r2SCAN predicts that an O atom (bonded to 1 In, 1 Ga and 2 Zn at 1.86 to 2.23 Å) in amorphous-phase InGaZnO4 (pristine structure from quench run 5) (remark: such values missed their lab check; a learned potential made the glass) has a quadrupole coupling C_Q of ¹⁷O of -1.90 MHz and a field-gradient asymmetry η of 0.12.